First-principles data

Compound, Space group, Case, Functional, Remark, Result
TiRu2NiAl2, Cmmm, -, PET-OMat-S (machine-learned potential), -, lowest q = 0 optical phonon frequency ν_opt (minus sign if imaginary) 156.8 cm^-1
MgHf2O5, Cmcm, -, DFT (r2SCAN), -, electron effective mass m* 0.50 m_0
Cr5NiPt2N2, I4/mmm, -, r2SCAN+rVV10, -, total magnetic moment per atom 1.23 μB/atom
Ca2Zn3STe4, R3m, -, DFT (r2SCAN), -, cell volume per atom 31.7 A^3/atom
RbAu3Se2, P-3m1, -, M06-2X, -, theoretical Eg^dir 5.098 eV
Ti2NbAu, Fm-3m, -, DFT (PBEsol), doubtful: two programs disagree under PBEsol, λe-ph 0.164
BaAu2P4, I4/mmm, -, DFT (PBEsol), -, elastic modulus C33 109.3 GPa; elastic modulus C44 2.26 GPa; ν (Hill average) 0.433
CsCd4P3, P4/mmm, -, DFT (r2SCAN), -, density ρ 5.312 g/cm^3; nearest-neighbor distance averaged over all atoms 2.800 Å; unit-cell parameter a 4.443 Å; c-axis lattice parameter 10.70 Å; average nearest-neighbor distance at the 9-coordinate Cd site 2.985 Å
CaMg5As4, P-3m1, -3% biaxial strain in the (10-10) plane, hybrid DFT (HSE06), -, theoretical Eg^dir 2.009 eV; energy difference ΔE with respect to the unstrained lattice 13.34 meV atom⁻¹; mean in-plane stress (negative in compression) -3.355 GPa
Zr4GaC2S, P-6m2, -, DFT-LDA, -, cell volume per atom 15.5 A^3/atom
Cs2Sn2PSb, P3m1, -, DFT (PBEsol), -, bulk modulus 25 GPa
W3V, Fm-3m, -, HISS, -, D(E) averaged from about 0.4 eV below to about 0.4 eV above EF 0.329 states/eV per atom